First-principles data

| formula | case | theory | remark | result |
|---|---|---|---|---|
| (110) TB in C54 TiSi₂ | cell setting with a < b < c | RPBE | not checked against measurements; a lower structure may exist | specific grain boundary energy 0.901 J/m² |
| step in which adsorbed MoF₆ and adsorbed B react to give adsorbed MoF₅ and adsorbed BF on Mo(111) | - | optB88-vdW//rev-vdW-DF2 | this method puts whole depositions too far uphill | ΔE of reaction with adsorbates at infinite separation -2.06 eV |
| aqueous cleavage of the Si-F bond of Si(OH)3-F by water (helped by NH4⁺) | 3 additional explicit water molecules, 1 M etchant, associative mechanism | ωB97M-V/C-PCM//B3LYP-D4 | this method missed its lab check | effective activation Gibbs energy at 25 °C (maximum rise above the lowest preceding minimum, reactants included) 84.7 kJ/mol; common logarithm of the transition-state theory (TST) rate per bond per second in 1 molar etchant at 25 °C -2.0 |
| product complex of the gas-phase protolysis IrF6 + (CH3)3CNH2 → Ir((CH3)3CNH)F5 + HF | spin multiplicity 4 | ωB97X-D3(BJ) | - | S − S(separated reactants) at 298 K and 1 bar -132.0 J/(mol K); Hirshfeld fragment charge (first reactant) -0.48 e; net spin population on the first reactant fragment 2.11 |